NpPt (space group Cmcm), (010) surface, 5.1 Å film by PET-OMat-S (machine-learned potential) -> E_surf 0.9 J/m2
tetragonal SrMg6Al2 (space group P4/mmm), neutral interstitial B, 72-atom cell by WC -> DOS within ~0.4 eV of EF 0.429 states/eV per atom
LiN3 (space group R-3m), (11-20) surface, 6.5 Å film by GW (G0W0 from r2SCAN) (remark: doubtful) -> calculated direct gap Eg,dir 8.387 eV
tetragonal YPdBC (space group P4/nmm), (100)-oriented surface, 11.1 Å film by HSE06 -> DOS within ~0.2 eV of EF 0.160 states/eV per atom
orthorhombic Zr6FeNi (space group Fmmm) by PBEsol -> a-axis lattice constant 6.399 Å, lattice parameter b 6.397 Å, c-axis lattice parameter 14.69 Å, mass per unit volume 7.311 g/cc, average nearest-neighbour interatomic distance 2.828 Å, average distance between Zr and its 4 nearest neighbours 2.858 Å
trigonal Co2PtNiCu4 (space group P3m1), (11-20)-oriented surface, 5.1 Å film by r2SCAN+rVV10 -> DOS within ~0.2 eV of EF 0.604 states/eV per atom, spin polarisation near the Fermi level -41.65 %, maximum local spin moment 2.102 μ_B
La3Pt4 (space group R-3) by r2SCAN+SOC -> DOS within ~0.4 eV of EF 0.471 states/eV per atom
BaPb3Ca4Te8 (space group I4/mmm) by PET-OMat-S (machine-learned potential) -> isotropic aggregate VS 1.923 km/s, elastic-constant Debye temperature TD 193.7 K
orthorhombic Ir2CoNiRh2Al8 (space group Imm2) by PBEsol -> DOS within ~0.4 eV of EF 0.413 states/eV per atom, IrCoRhAl4–IrNiRhAl4 mixing energy (Amm2 endmembers as reference) 0.649 meV per atom
WRuNi2 (space group I-4m2) by r2SCAN+rVV10 -> DOS within ~0.4 eV of EF 0.910 states/eV per atom
orthorhombic Pt5Al (space group Cmmm), (010)-oriented surface, 17.5 Å film by MEAM (force field) -> E_surf 2.3 J/m2
HfZr5Al6 (space group Imm2), close pair by HSE06 (remark: doubtful: it includes the strain energy of another functional's geometry) -> pair interaction energy E_int (negative values indicate attraction) 0.005 eV
monoclinic SrGeV2O8 (space group C2/m), (100)-oriented surface, 8.4 Å film by MGGAC -> ionization energy 6.9 eV
orthorhombic MgAl2O4 (space group Cmcm), Pd dopant on an Al site, 1 in 12 by DD-RSH-CAM -> calculated highest occupied to lowest unoccupied eigenvalue gap 4.868 eV, total spin moment per cell 1 μ_B, maximum local spin moment 0.684 μ_B
hexagonal Sc2PAs (space group P63/mmc) by r2SCAN -> DOS within ~0.4 eV of EF 0.131 states/eV per atom
orthorhombic Ti3CS (space group Cmcm), neutral vacant C site, 30-atom cell by r2SCAN -> DOS within ~0.4 eV of EF 0.487 states/eV per atom
monoclinic Mg2AlGa3Te8 (space group C2) by PBEsol -> E_f -0.5 eV atom⁻¹
tetragonal K2NaNbSe4 (space group I-42m), (100)-oriented surface, 12.0 Å film by HSE06 -> calculated direct gap Eg,dir 2.466 eV
cubic Cs2KIrH6 (space group Fm-3m), (110)-oriented surface, 12.4 Å film by PBEsol -> ionization energy 3.4 eV
orthorhombic KLiBr2 (space group Cmcm) by PET-MAD-S 1.6 (machine-learned potential) (remark: without LO-TO splitting) -> highest phonon wavenumber at q = 0 (without LO–TO splitting) 356 cm⁻¹
Ru3Pt (space group P63/mmc), Mn substituting for Ru, 16.7% Mn by PBEsol -> a-axis lattice constant 5.398 Å, c-axis lattice parameter 4.291 Å, average bond length at the dopant site (12 nearest neighbors) 2.671 Å, relative variation of the volume per atom -1.412 %
tetragonal Cs2PbCl2At2 (space group I4/mmm), (100)-oriented surface, 14.1 Å film by HSEsol -> electron affinity 2.6 eV
tetragonal TaRuPt2 (space group P4/mmm), neutral Pt-on-Ru antisite defect, 32-atom cell, from the pure elements by r2SCAN -> defect formation enthalpy ΔHf -0.3 eV
Pd8Te, (110) film, about 12 Å thick, with Pt for the outermost Pd by vdW-DF2 -> DOS within ~0.2 eV of EF 1.097 states/eV per atom
tetragonal RhPt5 (space group P4/mmm), Pd dopant on a Pt site (site 3 of 3), 1 in 45 by rev-vdW-DF2 (remark: doubtful: it includes the strain energy of another functional's geometry) -> energy of substitution 0.1 eV
Co2AgAl4 (space group R3m), (11-20) surface, 4.2 Å film by EAM (force field) -> E_surf 1.4 J/m2
hexagonal GaAl5 (space group P-6m2) by PBEsol -> a-axis lattice constant 2.852 Å, c-axis lattice parameter 14.06 Å, mass per unit volume 3.433 g/cc, average nearest-neighbour interatomic distance 2.852 Å, minimum nearest-neighbour distance 2.852 Å
Ti2Mo2SeTe7 (space group P3m1), Bi substituting for Te (site 2 of 7), 1 in 21 by r2SCAN+rVV10 -> a-axis lattice constant 3.572 Å, c-axis lattice parameter 28.14 Å, average bond length at the dopant site (3 nearest neighbors) 3.003 Å, relative variation of the volume per atom -0.417 %
monoclinic Cu4GaGe (space group C2/m), neutral Ga-on-Cu antisite defect (next to 7 Cu, 4 Ga and 1 Ge), 24-atom cell, from the pure elements by PBEsol -> defect formation enthalpy ΔHf 0.4 eV
trigonal HfP2O6F2 (space group P-3m1), sheet, 2 layers by r2SCAN+D3(BJ)-ATM -> electron affinity 2.8 eV
Mg2TiO4 (space group P4122), Au substituting for Mg (4-fold site), 1 in 8 by mTASK -> total spin moment per cell 1 μ_B, maximum local spin moment 0.476 μ_B
orthorhombic ScNiSi3 (space group Cmmm), (100)-oriented surface, 5.7 Å film by PBEsol -> work function 4.6 eV